DFT results

When a surface N atom (bonded to 3 H and Ga; donating an H bond to N, donating an H bond to O; 0.1 Å above the adsorbate-free surface's top heavy atom) beside reacted acetic acid (split into C2H3O2 (with no bond to the surface) and H (on N)) on GaN(10-10) with one NH2 on each surface Ga atom and one H on each surface N atom (coverage 1.01 per nm²) is calculated with r2SCAN ΔSCF on r2SCAN+rVV10 geometries (remark: its lab check passed, but had no case like this; other products may be lower), the core-level N 1s binding energy (from the vacuum level of the adsorbate-free surface, calibrated to one measured line) is 403.87 eV, the core-level N 1s binding-energy shift (relative to the substrate's own line) is 2.80 eV, the initial-state part of the N 1s shift (relative to the substrate's own line) is 1.14 eV and the final-state (screening) part of the N 1s shift (relative to the substrate's own line) is 1.66 eV.
When an N atom (in C8H24N4Ta; bonded to 2 C and Ta; one of 2 alike) of the adsorbed product of the step O-H* + Ta(NMe2)5 → O-Ta(NMe2)4* + HNMe2 on OH-terminated m-ZrO2(001) (7.5 bridging OH nm⁻²) (coverage 0.93 per nm²) is calculated with PBEsol ΔSCF on r2SCAN+rVV10 geometries (remark: its lab check passed, but had no case like this; the product may have lower forms), the core-level N 1s binding energy (from the vacuum level of the adsorbate-free surface, calibrated to one measured line) is 402.92 eV.
We ran HSE06 ΔSCF on r2SCAN+rVV10 geometries on an N atom (in C12H33HfN4; bonded to 2 C and Hf; one of 2 alike) of reacted Hf(NEtMe)4 (turned into C12H33HfN4 (with H from the slab, on Hf and O)) on hydroxylated m-HfO2(-111) with 2.3 terminal OH, 2.3 bridging OH and 2.3 H2O per nm² (coverage 0.76 per nm²) (remark: its lab check passed, but had no case like this; other products may be lower) and found that its core-level N 1s binding energy (from the vacuum level of the adsorbate-free surface, calibrated to one measured line) is 402.34 eV.
We ran PBEsol ΔSCF on r2SCAN+rVV10 geometries on an N atom (bonded to 2 C and Si, and to Mo of the surface) of intact adsorbed SiH3(NMe2) on Mo(110) (clean surface) (coverage 0.89 per nm²) (remark: its lab check passed, but had no case like this; at best metastable, as a reacted form is lower) and found that its core-level N 1s binding energy (from the Fermi level, calibrated to one measured line) is 399.00 eV.